Computed values

* orthorhombic As3CuGe2 (space group No. 44): vdW-DF2 volume per atom 25.5 Å³ per atom
* CsLiCuAgBr4 (space group C2): BLYP heat of formation -1.28 eV per atom
* CoGaF6 (space group R-3): WC (remark: doubtful: it includes the strain energy of another functional's geometry) heat of formation -2.17 eV per atom
* orthorhombic MgPb2SSe2 (space group No. 36): DFT (PBEsol) volume per atom 26.4 Å³ per atom
* monoclinic tin sesquioxide (space group No. 14), ε_biax = -1.5% in the (001) plane: HSE06 hybrid DFT calculated energy band gap 2.12 eV
* tetragonal HgLi2SiTe4 (space group No. 121): HSE06 hybrid DFT volume per atom 30.4 Å³ per atom
* trigonal scandium aluminum fluoride Sc2AlF9 (space group No. 164): G0W0+BSE binding energy Eb of the lowest-energy direct exciton 2.792 eV, lowest dipole-allowed exciton energy 9.455 eV
* BaNiSO (space group Cmcm): CHGNet 0.3.0 (machine-learned potential) bulk modulus K 41 GPa